Calculated properties

With GFN1-xTB (tight binding), we obtain for Nb6V (R-3) a volume per atom of 17.4 Å3/atom.
Calculations on Cu8In2PbSb4Sn (Cmmm) with PBEsol (remark: doubtful: it relaxed to a cell whose proportions differ from the given one's by over 8%) yield a computed band gap of 0.00 eV.
With LDA, we obtain for NbVRu4Zn2 (P4/mmm) a D(E) averaged from about 0.2 eV below to about 0.2 eV above EF of 0.653 states/eV per atom.
Calculations on wurtzite GaP (shear strain of +1.5% between the [1-100] and [0001] directions) with r2SCAN (remark: doubtful) yield an electron effective mass m* of 0.30 mₑ. Measurements on GaP (F-43m) find an electron mass of 0.25 m_e (n-type, cyclotron mass, B along [100], pulsed-field cyclotron resonance).
With HSE06, we obtain for Lu3Ni2Pd (P4/mmm) (+1% isotropic strain within the (100) plane) a volume per atom of 19.1 Å3/atom.
With r2SCAN, we obtain for Ge3Ni2PtSi3 (Amm2) (at 12 gigapascals) a volume per atom of 13.6 Å3/atom.
Calculations on AlCoGe (P4/nmm) with MACE-MPA-0 (machine-learned potential) yield a C44 of 63.49 GPa, a Hill-averaged Poisson ratio of 0.290, a speed of sound (longitudinal, polycrystalline) of 6.077 km/s, a polycrystalline transverse sound velocity of 3.307 km/s and a θD^el of 453.5 K.
Calculations on Al2CuNi (P4/mmm) with HSE06 yield a volume per atom of 12.4 Å3/atom.